Simulation summary

| crystal | method | result |
|---|---|---|
| Ta-terminated TaB₂ (0001)–Be (0001) interface | r2SCAN+rVV10 | work of separation 4.69 J/m^2; W_ad (capped at 2γ_metal) 3.99 J/m^2; Young–Dupré contact angle 0 °; equilibrium interface separation d_eq 1.91 angstrom |
| cubic LaCd (111) grown on orthorhombic Cu₃Sn (100) | r2SCAN+rVV10 | work of separation 2.02 J/m^2; shortest interatomic distance across the interface 2.62 angstrom; V_CPD -1.12 eV |